Simulation summary

amorphous phase of InGaZnO₄ (270 K/ps quench), Zn atom (bonded to 4 O; 2.86 Å from the defect) at an O vacancy (charge +2; the missing O was bonded to 1 In, 1 Ga and 2 Zn; nearest metals Ga at 2.2 Å, In at 2.4 Å, Zn at 2.7 Å, Zn at 2.9 Å and Ga at 3.3 Å) / LAK on r2SCAN geometries (remark: such values missed their lab check; a learned potential made the glass) / zinc-67 quadrupolar coupling C_Q: 24.1 MHz